Computed values

LAK on r2SCAN geometries run on a-In-Zn-O (cation ratio In:Zn = 1:1), Zn atom (bonded to 4 O; 3.30 Å from the defect) at interstitial H (charge -1; as H on metal; nearest metals Zn at 1.6 Å, In at 1.9 Å, Zn at 2.2 Å, In at 3.2 Å and In at 3.2 Å) (remark: such values missed their lab check; a learned potential made the glass; usually not the lowest form at this charge) finished: C_Q (e²qQ/h) of ⁶⁷Zn = 7.8 MHz
r2SCAN+rVV10 run on pristine Ti(0001), N atom (in H3N2; bonded to H and N, and to 3 Ti of the surface) of the adsorbed product of the step N2H4 → NHNH2* + H* (N2H4 dissociates at a bond to H), coverage 0.84 per nm² (remark: the product may have lower forms) finished: nitrogen–hydrogen bond length = 1.02 Å, interatomic distance between bonded N atoms = 1.46 Å, smallest r(N–Ti) to a substrate atom = 2.15 Å, N-Ti bond length to surface (max) = 2.52 Å, height relative to the topmost heavy atom of the surface before adsorption = 1.5 Å